We ran B2GP-PLYP-D3(BJ)//ωB97X-D3(BJ) on the gas-phase dissociative ionization e⁻ + FeCpCl(CO)2 → FeCl(CO)2 + Cp⁺ + 2 e⁻ (remark: not checked against measurements; a ground state's spin is unsure; spin-contaminated) and found that its thermochemical threshold energy at 0 K is 11.51 eV.

We ran r²SCAN+rVV10 on polar orthorhombic Pca2₁ ZrO₂ with La on an Zr site paired with a vacant O site at the 180° domain wall on (010) (Pbca-like wall with tetragonal mode reversed and polar layers in registry, q = +1, defect pair at (0, 0, 0) and (-0.25, -0.25, 0.25) in the nonpolar parent cell, 3-fold coordinated O site, one pair per 54 Å² of wall) (remark: the defect changes its form as the wall passes) and found that its shortest bond of La (in its preferred domain) is 2.27 Å and its Bader charge of La (in its preferred domain) is 2.12 e.

We ran PBEsol on HSE06 geometries on interstitial N in wurtzite ZnO [P6₃mc] (charge +1, spin 1, about Cs symmetry, nucleus: O with 1 N at 1.25 Å and 2 Zn at 2.11 to 2.13 Å, 1.25 Å from the atom with the most spin) and found that its isotropic ¹⁷O hyperfine coupling a is -11.0 MHz, its axial ¹⁷O hyperfine coupling b (A∥ = a + 2b) is 24.7 MHz, its quadrupole coupling eQVzz/h of ¹⁷O is -6.60 MHz and its net spin on the atom (in its Voronoi cell) is 0.553 electrons.

We ran r2SCAN meta-GGA on an interstitial O2 molecule in amorphous In-Ga-Zn oxide (In:Ga:Zn = 5:1:3) (at a site beside a void where it rests at charge -1 as a superoxide ion, with O bonded to In at 2.46 Å, and O bonded to Zn at 2.09 Å, Zn at 2.16 Å) (remark: a learned potential made the glass; not checked against measurements, and a related check on crystals missed; one site in one model) and found that its transition level below conduction band (-1/-2) is 0.08 eV.